Within PBEsol0, AlSiP [R3m] (+2.25% biaxial strain in the (11-20) plane) is found to have a computed band gap Eg of 2.2 eV.
Within AM05, SrRh₂B₂ [Fddd] (remark: doubtful: it includes the strain energy of another functional's geometry) is found to have a formation energy from the elements of -0.5 eV per atom.